We ran PBEsol on half-Heusler PbPtHf [#216] and found that its wavenumber of the lowest-lying optical phonon at the Brillouin zone centre (negative if imaginary) is 131.1 cm^-1 and its signed birefringence (n_ε − n_ω) is 0.000.

When orthorhombic CaSr₂BaSe₄ [#65] is calculated with r²SCAN, the wavenumber of the lowest-lying optical phonon at the Brillouin zone centre (negative if imaginary) is 64.99 cm^-1, the average high-frequency dielectric constant is 4.846 and the long-wavelength refractive index n_∞ averaged over polarisation directions is 2.201.

When LuIn2Al [P4/mmm] is calculated with vdW-DF2, the wavenumber of the lowest-lying optical phonon at the Brillouin zone centre (negative if imaginary) is 68.72 cm^-1.

When trigonal Ti₂Zr₃TaN₆ [#164] is calculated with PET-OMat-S (machine-learned potential), the wavenumber of the lowest-lying optical phonon at the Brillouin zone centre (negative if imaginary) is 79.39 cm^-1.

When rhombohedral SrRaBr₄ [#166] ((0001)-plane biaxial strain: +1%) is calculated with PBEsol, the wavenumber of the lowest-lying optical phonon at the Brillouin zone centre (negative if imaginary) is 41.34 cm^-1, the average high-frequency dielectric constant is 3.373, the long-wavelength refractive index n_∞ averaged over polarisation directions is 1.837 and the signed birefringence (n_ε − n_ω) is -0.003.

When orthorhombic CuV₃ [#65] (at 10 GPa) is calculated with r²SCAN, the wavenumber of the lowest-lying optical phonon at the Brillouin zone centre (negative if imaginary) is 104.9 cm^-1.

We ran PET-OMAD-S (machine-learned potential) on tetragonal Hg₄BeSe₅ [#82] ((001)-plane biaxial strain: -2%) and found that its wavenumber of the lowest-lying optical phonon at the Brillouin zone centre (negative if imaginary) is 24.66 cm^-1.

When tetragonal HgAg₂GeTe₄ [#121] is calculated with PBEsol, the wavenumber of the lowest-lying optical phonon at the Brillouin zone centre (negative if imaginary) is 23.11 cm^-1.